PBEsol+DMFT predicts that a neutral Pt-on-Hf antisite (site 1 of 2) in Hf3FePt12 (P4/mmm) (32-atom cell) has a maximum dynamically screened moment of a d shell in the paramagnetic state of 2.959 Bohr magnetons and a largest equal-time local magnetic moment of any d shell of 3.063 Bohr magnetons. PBEsol+DMFT predicts that MnHg7S8 (P-4m2) (distant pair) has a maximum dynamically screened moment of a d shell in the paramagnetic state of 4.758 Bohr magnetons and a largest equal-time local magnetic moment of any d shell of 4.784 Bohr magnetons. PBEsol+DMFT gives a Pt_Pd center in 1T-PdTe2 (1 in every 9 substituted) a maximum dynamically screened moment of a d shell in the paramagnetic state of 0.017 Bohr magnetons and a largest equal-time local magnetic moment of any d shell of 0.811 Bohr magnetons. PBEsol+DMFT predicts that Ba5Cr5O14 (P-3m1) (remark: not the ground state) has a maximum dynamically screened moment of a d shell in the paramagnetic state of 2.715 Bohr magnetons and a largest equal-time local magnetic moment of any d shell of 2.916 Bohr magnetons. PBEsol+DMFT predicts that Rh3In (P6_3/mmc) has a maximum dynamically screened moment of a d shell in the paramagnetic state of 0.086 Bohr magnetons, a largest equal-time local magnetic moment of any d shell of 1.250 Bohr magnetons and a mass enhancement factor of 1.212. PBEsol+DMFT gives the VPdS2(11-20) surface (P-6m2) (t_film = 7.7 Å) a maximum dynamically screened moment of a d shell in the paramagnetic state of 0.653 Bohr magnetons, a largest equal-time local magnetic moment of any d shell of 1.907 Bohr magnetons and a mass enhancement factor of 1.397. PBEsol+DMFT gives a Si_Mo center in cubic perovskite BaMoO3 (Pm-3m) (1 in every 8 substituted) a maximum dynamically screened moment of a d shell in the paramagnetic state of 1.385 Bohr magnetons and a largest equal-time local magnetic moment of any d shell of 2.108 Bohr magnetons. PBEsol+DMFT gives beta-MoGe2 (I4/mmm) a maximum dynamically screened moment of a d shell in the paramagnetic state of 0.064 Bohr magnetons, a largest equal-time local magnetic moment of any d shell of 1.712 Bohr magnetons and a mass enhancement factor of 1.069.